Computed values

formula & space group & theory & result \\
\hline
ZrNiPdAl & P63mc & r2SCAN & Vzz(Al) 3.70 ×10²¹ V/m²; asymmetry parameter of the electric field gradient at Al 0.00; Al quadrupolar coupling constant CQ (absolute value) 13.1 MHz; highest pure quadrupole resonance frequency of aluminum 3.94 MHz \\
H3LaO12S3 & P6_3 & r2SCAN & Vzz(La) 0.78 ×10²¹ V/m²; asymmetry parameter of the electric field gradient at La 0.00; La quadrupolar coupling constant CQ (absolute value) 3.87 MHz; highest pure quadrupole resonance frequency of lanthanum 0.828 MHz; Vzz(H) 3.53 ×10²¹ V/m²; asymmetry parameter of the electric field gradient at H 0.13 \\
Rh5SnSi & P4/mmm & r2SCAN & Vzz(Sn) -1.76 ×10²¹ V/m²; asymmetry parameter of the electric field gradient at Sn 0.00; Vzz(Si) 1.17 ×10²¹ V/m²; asymmetry parameter of the electric field gradient at Si 0.00 \\
NbTaZn & Cmmm & r2SCAN & Vzz(Nb) -3.37 ×10²¹ V/m²; asymmetry parameter of the electric field gradient at Nb 0.27; Nb quadrupolar coupling constant CQ (absolute value) 26.0 MHz; highest pure quadrupole resonance frequency of niobium 4.32 MHz; Vzz(Zn) -1.66 ×10²¹ V/m²; asymmetry parameter of the electric field gradient at Zn 0.72 \\
C5H3ClCuNS & P2_1/c & r²SCAN+rVV10 & Vzz(Cl) 35.4 ×10²¹ V/m²; asymmetry parameter of the electric field gradient at Cl 0.09; Cl quadrupolar coupling constant CQ (absolute value) 70.0 MHz; highest pure quadrupole resonance frequency of chlorine 35.0 MHz \\
N4Na2NpTh & P2/m & r2SCAN & Vzz(Th) 78.8 ×10²¹ V/m²; asymmetry parameter of the electric field gradient at Th 0.54; Th quadrupolar coupling constant CQ (absolute value) 5923 MHz; highest pure quadrupole resonance frequency of thorium 1689 MHz \\
AgCl5Se & C2/c & r²SCAN+rVV10 & Vzz(Ag) -17.3 ×10²¹ V/m²; asymmetry parameter of the electric field gradient at Ag 0.35; Vzz(Se) -11.4 ×10²¹ V/m²; asymmetry parameter of the electric field gradient at Se 0.49 \\
HKMn2O9P2 & P2_1/m & r²SCAN+U & Vzz(K) 1.78 ×10²¹ V/m²; asymmetry parameter of the electric field gradient at K 0.12; K quadrupolar coupling constant CQ (absolute value) 2.60 MHz; highest pure quadrupole resonance frequency of potassium 1.30 MHz; Vzz(H) 3.80 ×10²¹ V/m²; asymmetry parameter of the electric field gradient at H 0.06 \\
K5O6Tc & C2/m & r2SCAN & Vzz(Tc) -1.58 ×10²¹ V/m²; asymmetry parameter of the electric field gradient at Tc 0.27; Tc quadrupolar coupling constant CQ (absolute value) 4.94 MHz; highest pure quadrupole resonance frequency of technetium 0.819 MHz \\
Br4GeLiNa & Imma & r²SCAN+rVV10 & Vzz(Na) 0.33 ×10²¹ V/m²; asymmetry parameter of the electric field gradient at Na 0.55; Na quadrupolar coupling constant CQ (absolute value) 0.827 MHz; highest pure quadrupole resonance frequency of sodium 0.434 MHz; Vzz(Li) 0.036 ×10²¹ V/m²; asymmetry parameter of the electric field gradient at Li 0.88 \\
Al3LuNi2 & P6/mmm & r2SCAN & Vzz(Ni) -1.09 ×10²¹ V/m²; asymmetry parameter of the electric field gradient at Ni 0.61; Ni quadrupolar coupling constant CQ (absolute value) 4.28 MHz; highest pure quadrupole resonance frequency of nickel 2.27 MHz \\
Au2GaPd6 & P4_2/mnm & r2SCAN & Vzz(Ga) 4.18 ×10²¹ V/m²; asymmetry parameter of the electric field gradient at Ga 0.04; Ga quadrupolar coupling constant CQ (absolute value) 17.3 MHz; highest pure quadrupole resonance frequency of gallium 8.65 MHz \\
As2CoO7Sr & P2_1/c & r²SCAN+U & Vzz(Sr) 3.05 ×10²¹ V/m²; asymmetry parameter of the electric field gradient at Sr 0.69; Sr quadrupolar coupling constant CQ (absolute value) 22.5 MHz; highest pure quadrupole resonance frequency of strontium 3.60 MHz; Vzz(Co) 8.44 ×10²¹ V/m²; asymmetry parameter of the electric field gradient at Co 0.88 \\
Ga3NbSc2 & Cmmm & r2SCAN & Vzz(Sc) -0.86 ×10²¹ V/m²; asymmetry parameter of the electric field gradient at Sc 0.54; Sc quadrupolar coupling constant CQ (absolute value) 4.60 MHz; highest pure quadrupole resonance frequency of scandium 0.955 MHz; Vzz(Nb) 4.55 ×10²¹ V/m²; asymmetry parameter of the electric field gradient at Nb 0.98 \\
CaP3O9 & C2221 & r2SCAN & Vzz(Ca) 0.36 ×10²¹ V/m²; asymmetry parameter of the electric field gradient at Ca 0.89; Ca quadrupolar coupling constant CQ (absolute value) 0.356 MHz; highest pure quadrupole resonance frequency of calcium 0.070 MHz \\
InMg2Rh & P4/mmm & r2SCAN & Vzz(Mg) 0.66 ×10²¹ V/m²; asymmetry parameter of the electric field gradient at Mg 0.00; Mg quadrupolar coupling constant CQ (absolute value) 3.19 MHz; highest pure quadrupole resonance frequency of magnesium 0.957 MHz; Vzz(Rh) 6.56 ×10²¹ V/m²; asymmetry parameter of the electric field gradient at Rh 0.00 \\
As2Ca2Sn & P4/mbm & r²SCAN+rVV10 & Vzz(As) 21.9 ×10²¹ V/m²; asymmetry parameter of the electric field gradient at As 0.20; As quadrupolar coupling constant CQ (absolute value) 165 MHz; highest pure quadrupole resonance frequency of arsenic 82.9 MHz \\
IO6Sb4 & C2/m & r²SCAN+rVV10 & Vzz(I) 47.0 ×10²¹ V/m²; asymmetry parameter of the electric field gradient at I 0.14; I quadrupolar coupling constant CQ (absolute value) 783 MHz; highest pure quadrupole resonance frequency of iodine 234 MHz \\
Al2Hf6Ni & P-62m & r2SCAN & Vzz(Ni) 8.95 ×10²¹ V/m²; asymmetry parameter of the electric field gradient at Ni 0.00; Ni quadrupolar coupling constant CQ (absolute value) 35.0 MHz; highest pure quadrupole resonance frequency of nickel 17.5 MHz; Vzz(Al) 3.11 ×10²¹ V/m²; asymmetry parameter of the electric field gradient at Al 0.00 \\
LaMgAuZn2 & Imm2 & r2SCAN & Vzz(La) 7.26 ×10²¹ V/m²; asymmetry parameter of the electric field gradient at La 0.04; La quadrupolar coupling constant CQ (absolute value) 36.2 MHz; highest pure quadrupole resonance frequency of lanthanum 7.75 MHz; Vzz(Mg) -1.19 ×10²¹ V/m²; asymmetry parameter of the electric field gradient at Mg 0.22 \\
La12Ni5Zn & Immm & r2SCAN & Vzz(Zn) -1.70 ×10²¹ V/m²; asymmetry parameter of the electric field gradient at Zn 0.12; Zn quadrupolar coupling constant CQ (absolute value) 5.02 MHz; highest pure quadrupole resonance frequency of zinc 1.50 MHz \\
Sr2Pd4AgSb3 & P-4m2 & r2SCAN & Vzz(Sr) -0.39 ×10²¹ V/m²; asymmetry parameter of the electric field gradient at Sr 0.78; Sr quadrupolar coupling constant CQ (absolute value) 2.85 MHz; highest pure quadrupole resonance frequency of strontium 0.451 MHz; Vzz(Ag) 6.14 ×10²¹ V/m²; asymmetry parameter of the electric field gradient at Ag 0.00 \\
Ga2Mg6Pd & P-62m & r2SCAN & Vzz(Pd) 0.38 ×10²¹ V/m²; asymmetry parameter of the electric field gradient at Pd 0.00; Pd quadrupolar coupling constant CQ (absolute value) 6.10 MHz; highest pure quadrupole resonance frequency of palladium 1.83 MHz; Vzz(Ga) 7.90 ×10²¹ V/m²; asymmetry parameter of the electric field gradient at Ga 0.00 \\
NTa3Ti3 & Fd-3m & r2SCAN & Vzz(Ti) -1.27 ×10²¹ V/m²; asymmetry parameter of the electric field gradient at Ti 0.20; Ti quadrupolar coupling constant CQ (absolute value) 7.56 MHz; highest pure quadrupole resonance frequency of titanium 1.61 MHz; Vzz(N) 0.32 ×10²¹ V/m²; asymmetry parameter of the electric field gradient at N 0.00 \\
Fe4Ni4PdS8 & F-43m & r2SCAN & Vzz(Ni) -1.48 ×10²¹ V/m²; asymmetry parameter of the electric field gradient at Ni 0.53; Ni quadrupolar coupling constant CQ (absolute value) 5.78 MHz; highest pure quadrupole resonance frequency of nickel 3.02 MHz; Vzz(Fe) 3.36 ×10²¹ V/m²; asymmetry parameter of the electric field gradient at Fe 0.16 \\
B6Ni20Zn3 & Fm-3m & r2SCAN & Vzz(B) 0.21 ×10²¹ V/m²; asymmetry parameter of the electric field gradient at B 0.00; B quadrupolar coupling constant CQ (absolute value) 0.209 MHz; highest pure quadrupole resonance frequency of boron 0.105 MHz \\
AsIrS & Pca2_1 & r2SCAN & Vzz(As) 26.8 ×10²¹ V/m²; asymmetry parameter of the electric field gradient at As 0.04; As quadrupolar coupling constant CQ (absolute value) 201 MHz; highest pure quadrupole resonance frequency of arsenic 101 MHz; Vzz(S) 5.16 ×10²¹ V/m²; asymmetry parameter of the electric field gradient at S 0.10 \\
AuBr3Tl & Cmc2_1 & r²SCAN+rVV10 & Vzz(Tl) 5.22 ×10²¹ V/m²; asymmetry parameter of the electric field gradient at Tl 0.22 \\
CaCuSe3Sr & Cmcm & r²SCAN+rVV10 & Vzz(Sr) -2.87 ×10²¹ V/m²; asymmetry parameter of the electric field gradient at Sr 0.12; Sr quadrupolar coupling constant CQ (absolute value) 21.2 MHz; highest pure quadrupole resonance frequency of strontium 3.52 MHz; Vzz(Ca) -0.43 ×10²¹ V/m²; asymmetry parameter of the electric field gradient at Ca 0.59 \\
Rb3NaPu2Se6 & C2/m & r²SCAN+rVV10 & Vzz(Na) 0.37 ×10²¹ V/m²; asymmetry parameter of the electric field gradient at Na 0.30; Na quadrupolar coupling constant CQ (absolute value) 0.929 MHz; highest pure quadrupole resonance frequency of sodium 0.471 MHz \\
Cs2H6MgMn & P-3m1 & r2SCAN & Vzz(H) 0.60 ×10²¹ V/m²; asymmetry parameter of the electric field gradient at H 0.71; H quadrupolar coupling constant CQ (absolute value) 0.042 MHz; highest pure quadrupole resonance frequency of hydrogen 0.038 MHz \\
G-phase Fe16Nb6Si7 & Fm-3m & r2SCAN & Vzz(Nb) 2.52 ×10²¹ V/m²; asymmetry parameter of the electric field gradient at Nb 0.00; Nb quadrupolar coupling constant CQ (absolute value) 19.5 MHz; highest pure quadrupole resonance frequency of niobium 3.25 MHz \\